Computed values

Formula  Space group  Functional  Remark  Mixing energy relative to Fe5Pt4 and Ni5Pt4 in the I4/mmm structure [meV atom⁻¹]
orthorhombic Fe3Ni2Pt4  Imm2, no. 44  r²SCAN  doubtful: it includes the strain energy of another functional's geometry  -79.03
orthorhombic Fe2Ni3Pt4  Fmm2, no. 42  r²SCAN  doubtful: it includes the strain energy of another functional's geometry  -82.01